Computed values

vdW-DF-cx gives CuLaCa (Cmcm) a volume of 29 Å³/atom. DFT-LDA gives Ti2AlN (R-3m) a density of states within about 0.2 eV of the Fermi level of 0.444 states/eV per atom, a mean Fermi velocity of 3.265 10⁵ m/s, a Drude plasma energy (mean over directions) of 3.559 eV, a Drude plasma energy (in the basal plane) of 3.483 eV, a Drude plasma energy (along c) of 3.705 eV and a resistivity times mean free path, ρλ (mean over directions) of 15.73 10⁻¹⁶ Ω m². DFT (PBEsol) predicts that Mo2Si (I4/mcm) (on the lattice of Ta2Si) has a density of states within about 0.2 eV of the Fermi level of 0.862 states/eV per atom. PET-OMAD-S (machine-learned potential) predicts that Be2MgN2 (P-3m1) has an elastic constant C44 of 161.2 GPa, a Poisson's ratio (Hill average) of 0.148, a longitudinal speed of sound in a polycrystal of 11.74 km/s, a transverse speed of sound in a polycrystal of 7.548 km/s and an elastic Debye temperature of 1256 K. PET-OMAD-S (machine-learned potential) predicts that Hg2Pb2S3Se (R-3m) has a bulk modulus of 63 GPa. DFT (PBEsol) gives PtLi2H6 (Fm-3m) (+3.6% biaxial strain parallel to (001), zero out-of-plane strain) a computed band gap of 2.6 eV. PET-OMAD-S (machine-learned potential) gives Cd5PbTe5S (R3) a shear modulus (Hill average) of 8.69 GPa, a Young's modulus (Hill average) of 24.14 GPa, an elastic constant C11 of 47.12 GPa, an elastic constant C12 of 35.31 GPa, an elastic constant C13 of 26.09 GPa and an elastic constant C33 of 55.35 GPa. hybrid DFT (HSE06) gives ordered Zn0.2Cd0.8Se (I-4) a computed band gap of 1.6 eV. HSEsol predicts that Pb4CdS3Se2 (I4mm) has a computed band gap of 0.6 eV. r2SCAN+SOC gives AlZn2Pt (P63/mmc) a volume of 15 Å³/atom. DFT (r2SCAN) predicts that AuCs3Br2 (I4/mmm) has a lowest optical phonon at the zone centre (negative if imaginary) of 16.74 cm⁻¹. WC gives Pt3SnO8 (C2/m) a computed band gap of 0.5 eV. DFT (r2SCAN) gives InAl7As5Bi3 (R3m) (lattice fixed to that of InAl7As5Sb3) a lowest optical phonon at the zone centre (negative if imaginary) of 22.90 cm⁻¹. DFT (r2SCAN) predicts that NaICl2 (C2/c) has a volume of 31 Å³/atom. hybrid DFT (HSE06) predicts that GaMgIr2 (Fm-3m) has a computed band gap of 0.0 eV. DFT (r2SCAN) predicts that MnCr3Ta2 (R-3m) has a density of 11.79 g/cm³, a mean distance to the nearest neighbour of 2.556 Å, a lattice constant a of 4.827 Å, a lattice constant c of 11.99 Å and a mean distance from the Cr site to its 6 nearest neighbours of 2.421 Å.